Calculated properties

According to HSE06-D3(BJ)//r²SCAN+rVV10, the reaction PH3 → PH2* + H* on bare Ge(100) in the p(2×2) buckled-dimer reconstruction (in-plane cell area 1.28 nm²) (remark: not checked against measurements) has a ΔE, separated reactants → adsorbed products of -1.39 eV. According to rev-vdW-DF2, the splitting of surface-bound SiH4 into surface-bound SiH3 and one hydrogen adatom on the molybdenum/silicon-terminated (110) face of tetragonal MoSi2 (remark: not checked against measurements) has a ΔrE for separately adsorbed species of 0.03 eV. According to rev-vdW-DF2//r²SCAN+rVV10, the reaction PhSH → SPh* + H* (by S-H scission; PhSH = benzenethiol) on amorphous HfO2 with 6.7 OH/nm² (in-plane cell area 1.19 nm²) (remark: not checked against measurements; one patch of a glass that a learned potential made) has a ΔE, separated reactants → adsorbed products of -0.81 eV. According to r²SCAN+rVV10//rev-vdW-DF2, the reaction NH3* → NH2* + H* on Al-terminated Al3Ti(110) (remark: not checked against measurements) has a ΔrE for separately adsorbed species of -0.41 eV. At the ωB97M-V//r²SCAN+rVV10 level, the etch step (*Ge)2(*SiH)GeH + Cl2(g) → (*Ge)(*SiH)GeHCl + *GeCl (Cl2 breaking the Ge-Ge back bond) on Si0.5Ge0.5(100)-2×1 capped with one H per dimer atom (1.22 nm² slab cell) (remark: not checked against measurements; one random arrangement of the alloy) shows an E(product) − E(separated reactants) of -1.83 eV. According to rev-vdW-DF2, the surface reaction BH2Br_ads → BHBr_ads + H_ads on single-crystal Mo(110) (remark: not checked against measurements) has a ΔrE for separately adsorbed species of -0.01 eV. At the optB88-vdW//rev-vdW-DF2 level, the surface reaction NiO(CH2CHCH2)_ads → Ni(CH2CHCH2)_ads + O_ads on single-crystal Ni(111) (remark: this method puts whole depositions too far uphill) shows a ΔrE for separately adsorbed species of 0.12 eV. At the rev-vdW-DF2 level, the reaction hfac* + HI* → Hhfac* + I* on Rh(111) (Hhfac: hexafluoroacetylacetone (enol), hfac: hexafluoroacetylacetonate) (remark: not checked against measurements) shows a ΔrE for separately adsorbed species of -1.96 eV. According to r²SCAN+rVV10, the reaction pyrrole → NC4H4* + H* (by N-H scission, with the H going to the surface's N) on bare TiN(100) (1.16 nm² cell) (remark: not checked against measurements) has a ΔE, separated reactants → adsorbed products of -0.58 eV. At the rev-vdW-DF2 level, the Langmuir–Hinshelwood step Ir(CH2CHCH2)* + H* → Ir* + CH3CHCH2* on the Al/Ir-terminated (110) face of IrAl (remark: this method puts whole depositions too far uphill) shows a ΔrE for separately adsorbed species of 0.82 eV. At the optB88-vdW//r²SCAN+rVV10 level, the reaction MoO2Cl2 → MoO2Cl* + Cl* at a full inhibitor layer of trimethoxy(propyl)silane (bound by Si(nPr)(OMe)3 → SiC6H15O3* + ½ H2; 1.9 per nm²) on clean Ru(0001) (in-plane cell area 1.57 nm²) (remark: not checked against measurements; the inhibitors move aside, over an unknown barrier) shows a ΔE, separated reactants → adsorbed products of -2.40 eV. According to rev-vdW-DF2, SiF3I* dissociation to SiF3* and I* on C54-phase TiSi2(131) with mixed Si/Ti termination (indexed with a < b < c) (remark: not checked against measurements) has a ΔrE for separately adsorbed species of -1.91 eV. According to rev-vdW-DF2//r²SCAN+rVV10, the reaction O-H* + HfCl4 → O-HfCl3* + HCl at a full inhibitor layer of (3-aminopropyl)triethoxysilane (bound by APTES + H* → SiC7H18NO2* + C2H6O; 1.4 per nm²) on amorphous SiO2 with 4.1 OH/nm² (in-plane cell area 1.45 nm²) (remark: not checked against measurements; one patch of a glass that a learned potential made; the slab has a lower form) has a reaction energy including product desorption, relative to the separated reactants of -0.36 eV. At the RPBE//rev-vdW-DF2 level, the reaction SiH3I* → SiH2I* + H* on Si-terminated NiSi2(111) (remark: not checked against measurements) shows a ΔrE for separately adsorbed species of -0.70 eV. At the optB88-vdW//rev-vdW-DF2 level, CH2CH* → CH2* + CH* on Ir(111) (remark: not checked against measurements) shows a ΔrE for separately adsorbed species of -0.18 eV. At the optB88-vdW//rev-vdW-DF2 level, the reaction AlH(CH3)F* → Al(CH3)F* + H* on Al/Rh-terminated RhAl(110) (remark: this method puts whole depositions too far uphill) shows a ΔrE for separately adsorbed species of 0.05 eV.